Simulation summary

Calculations on Ca<sub>5</sub>Cd<sub>3</sub>Br<sub>16</sub> (Cm, No. 8) with r2SCAN+rVV10 yield a number of 4d electrons per cadmium atom in filled states of 10, a Cd 4d-band center vs. VBM (occupied states) of -6.81 eV, a number of 4p electrons per bromine atom in filled states of 5.7 and a Br 4p-band center vs. VBM (occupied states) of -1.10 eV. With DFT-r2SCAN, we obtain for Zr<sub>2</sub>Ir<sub>2</sub>In (P4/mbm, No. 127) a real part of the dielectric function at 633 nm of 1.0 and an optical dielectric constant (imaginary part, 633 nm) of 18.